Simulation summary

Calculations on OsTa2B2 in P4/mnc, #128 (r2SCAN-optimized geometry) with HSE06 + Boltzmann transport with a constant relaxation time (remark: the same calculation in r2SCAN missed its lab check on Hall coefficients for a constant mean free path; the mean Hall coefficient's sign depends on the scattering that is assumed) yield an ordinary weak-field Hall coefficient at 295 K (negative if electron-like) (field along a) of 2.65 ×10⁻¹⁰ m³/C, an ordinary weak-field Hall coefficient at 295 K (negative if electron-like) (field along c) of -9.56 ×10⁻¹⁰ m³/C and an ordinary weak-field Hall coefficient at 295 K (negative if electron-like) (averaged over directions) of -1.42 ×10⁻¹⁰ m³/C. Calculations on the reaction [CH3S]* + MoCl5 → Cl* + [CH3S]MoCl4 at a full inhibitor layer of methanethiol (bound by MeSH + OH* → CH3S* + H2O; 4.5 per nm²), less one molecule per cell, on a-Al2O3 slab with 7.2 surface OH per nm² (1.11 nm² surface unit cell, gas-phase pressure of 10 Pa) with transition-state theory on r2SCAN+rVV10 (remark: not checked against measurements; an unconfirmed saddle; one patch of a glass that a learned potential made; the slab has a lower form; with estimated vibrations) yield a Arrhenius activation energy of the reaction from the adsorbed state (400 °C) of 0.45 eV, a log10 of the prefactor of the reaction from the adsorbed state in s⁻¹ (400 °C) of 13.2, a log10 of the rate constant of the reaction from the adsorbed state in s⁻¹ (400 °C) of 9.9, a log10 of the reverse rate constant in s⁻¹ (400 °C) of 9.4 and a log10 of the reaction probability per collision (400 °C) of 0.0. With ωB97M-V//PBE0-D3(BJ), we obtain for the gas-phase reaction Ba(OEt)2 → Ba(OEt) + OEt (remark: not checked against measurements) a bond dissociation enthalpy at 298 K of 387.7 kJ/mol, a Gibbs energy of reaction at 298 K and 1 bar of 340 kJ/mol, a Gibbs energy of reaction at 500 K and 1 bar of 305 kJ/mol and a Gibbs energy of reaction at 700 K and 1 bar of 269 kJ/mol. Calculations on the decomposition of surface-bound CH3I to surface-bound CH3 and iodine adatom on Mo(110) with optB88-vdW//rev-vdW-DF2 (remark: the same calculation in rev-vdW-DF2 missed its lab check) yield an activation barrier from the adsorbed reactant of 0.26 eV and an energy of the transition state relative to the gas-phase reactant of -1.02 eV. Calculations on the etch step HCl(g) → Cl (on 3 In) + H (on 1 O) (HCl splitting its H-Cl bond, starting over In and O) on bixbyite In2O3(111) after fluorination to 3.4 bridging F atoms per nm² (supercell cross-section 1.78 nm²) with r2SCAN+rVV10 (remark: not checked against measurements; no saddle was found; the barrier from the intact adsorbed state is unknown) yield an activation barrier (from the start of the path) of 0.00 eV. Calculations on the gas-phase reaction Pb(NEt2)4 → Pb(NEt2)3 + NEt2 with ωB97M(2)//PBE0-D3(BJ) (remark: not checked against measurements) yield a bond dissociation enthalpy at 298 K of 131.4 kJ/mol. Calculations on gaseous SnH3(vinyl) (name: trihydrido(vinyl)tin) with ωB97M-V//ωB97X-D3(BJ) (remark: not checked against measurements; the ion is at best metastable) yield an adiabatic electron affinity of -0.51 eV and an anion vertical detachment energy of 0.86 eV. With ωB97M-V/SMD//B3LYP-D4, we obtain for aqueous-phase Si–C scission by HF2⁻ in the Si(OH)3-CH2SiH3 cluster model of SiC or SiCO (associative attack at 1 molar etchant, with 4 more water molecules included explicitly) (remark: this method missed its lab check) an electronic energy of the reactant complex relative to the separated reactants of -55.3 kJ/mol, an electronic energy of the first transition state relative to the separated reactants (Si-F forms) of -1.0 kJ/mol, an electronic energy of the intermediate relative to the separated reactants (adduct) of -24.0 kJ/mol, an electronic energy of the second transition state relative to the separated reactants (Si-C breaks and 3 H transfers) of 87.7 kJ/mol and an electronic energy of the product complex relative to the separated reactants of -141.2 kJ/mol.